Computed values

| compound | symmetry | system | theory | result |
|---|---|---|---|---|
| Ta4V4Fe3Co | #125 | - | r2SCAN+rVV10 | mean atomic volume 14.0 Å3/atom |
| Ru2Co2NiAl5 | #166 | - | r²SCAN | E_f -0.68 eV/atom |
| (001)-oriented LaBiO4 surface | #15 | 8.3 Å slab | BLYP | VBM depth below vacuum 5.60 eV |
| (101)-oriented Ti2Ag surface | #139 | 8.4 Å slab | LDA | electron work function 3.28 eV |
| Ta2NbNi3Al6 | #8 | - | vdW-DF2 | density of electronic states g(E) within roughly 0.4 eV on either side of the Fermi level 0.641 states/eV per atom |
| Mo4NiCuAl10 | #47 | neutral aluminum vacancy defect (next to 8 Al and 4 Mo), supercell of 32 atoms | r2SCAN+rVV10 | density of electronic states g(E) within roughly 0.4 eV on either side of the Fermi level 0.488 states/eV per atom; spin polarization near the Fermi level -38.40 %; net μ_spin per cell 3.565 μ_B; largest local spin magnetic moment μ_spin 0.886 μ_B |
| Ta5NbTe8 | Pm | - | r²SCAN | density of electronic states g(E) within roughly 0.4 eV on either side of the Fermi level 0.380 states/eV per atom; energy relative to the composition-weighted average of Nb3Te4 and Ta3Te4 in their P63/m forms -0.943 meV/atom |
| Ca3Sn2PbHg3O6Cl6 | #8 | - | GGA-PBEsol | ε_s 15.2 |